DFT results

According to r2SCAN meta-GGA, W10V2N13 (P4/mbm) has a net magnetic moment μ of 0.0 μB/atom. According to r2SCAN+rVV10, nitratine (NaNO3) (R-3c) has a formation energy per atom of -1.1 eV per atom. Measurements on it find a formation enthalpy of -467.85 kJ/mol (298 K). At the r2SCAN meta-GGA level, CeNbO4 (C2/c) shows a bulk modulus B of 117 GPa. According to r2SCAN meta-GGA, PdBi4O6 (Fd-3m) has a volume of 18 Å³/atom.